Calculated properties

Cs2CdF4 [I4/mmm] / DFT (PBEsol) / formation energy -2.53 eV per atom
ZrAl<sub>2</sub>PbO<sub>6</sub> [Amm2, orthorhombic] / r2SCAN meta-GGA / volume 11.3 Å³ per atom